Simulation summary

| Formula | Symmetry | Case | Method | Result |
|---|---|---|---|---|
| YScPdPt | No. 38 | - | r2SCAN | density of states within about 0.2 eV of the Fermi energy 0.644 states/eV per atom; mean Fermi velocity ⟨v_F⟩ 4.396 10⁵ m/s; ħω_p (directional average) 4.284 eV; orientationally averaged ρλ figure of merit 13.61 10⁻¹⁶ Ω m² |
| Ba2AuCu | R3m | - | optB88-vdW | density of states within about 0.2 eV of the Fermi energy 0.625 states/eV per atom; mean Fermi velocity ⟨v_F⟩ 3.663 10⁵ m/s; Hill shear modulus 8.49 GPa; aggregate Young's modulus Y (VRH) 22.28 GPa; C11 44.73 GPa; C12 19.51 GPa |
| ZrNb2Si2 | No. 127 | - | rVV10 | density of states within about 0.2 eV of the Fermi energy 0.271 states/eV per atom |
| Ta2V2C3 | R3m | on the lattice of Ta2Nb2C3 | PBEsol | density of states within about 0.2 eV of the Fermi energy 0.603 states/eV per atom |
| ZrAuAl | No. 194 | +3% [11-20] uniaxial strain | LAK | density of states within about 0.2 eV of the Fermi energy 0.812 states/eV per atom |
| TiSeTe | No. 186 | in the ZrSeTe lattice | LDA | density of states within about 0.2 eV of the Fermi energy 0.549 states/eV per atom |
| ZrSi3CGe3 | R3m | - | r2SCAN+SOC | density of states within about 0.2 eV of the Fermi energy 0.068 states/eV per atom |
| TiV2Au | No. 216 | in the TiV2Ir lattice | HSE06 | density of states within about 0.2 eV of the Fermi energy 0.917 states/eV per atom; mean Fermi velocity ⟨v_F⟩ 2.876 10⁵ m/s |